At the rev-vdW-DF2 level, gaseous Fe(hfac)2 (derived from the crystal (space group C2/c, 4 formula units per primitive cell), ordered approximation to a disordered crystal) shows a magnitude of the molecular dipole of 0.14 D and a mean Fe-O bond length of 1.918 Å.
According to ωB97M-V//ωB97X-D3(BJ), the gas-phase ligand exchange SiHF3 + BH3 → SiH2F2 + BH2F has an Eckart κ(T) for the highest transition state at T = 100 °C of 1, an Eckart κ(T) for the highest transition state at T = 200 °C of 1, an Eckart κ(T) for the highest transition state at T = 300 °C of 1 and an Eckart κ(T) for the highest transition state at T = 400 °C of 1.